First-principles data

formula; case; functional; remark; result
gaseous SnMe2(OMe)2; name: dimethoxodimethyltin; B2GP-PLYP-D3(BJ)//ωB97X-D3(BJ); not checked against measurements; "ionisation energy (vertical) 9.62 eV; first adiabatic ionization energy 8.77 eV; electron affinity E(optimized neutral) − E(optimized anion) 0.11 eV; vertical photodetachment energy of the anion 1.85 eV"
gaseous HfCl3(SMe); name: trichloro(methanethiolato)hafnium; B2GP-PLYP-D3(BJ)//ωB97X-D3(BJ); not checked against measurements; "ionisation energy (vertical) 9.76 eV; first adiabatic ionization energy 9.21 eV; vertical electron affinity 0.39 eV; electron affinity E(optimized neutral) − E(optimized anion) 0.93 eV; vertical photodetachment energy of the anion 1.80 eV"